According to rev-vdW-DF2, the reaction Rh(EtCp)(chd)* → Rh(chd)* + (EtCp)* on Rh(211) (chd: 1,3-cyclohexadiene) (remark: this method missed its lab check; an adsorbate's ring lies on the surface, and has nearly left its metal; DFT didn't follow the whole path; the saddle is mainly another motion than the bond's breaking) has a forward activation barrier from the adsorbed reactant of 0.17 eV.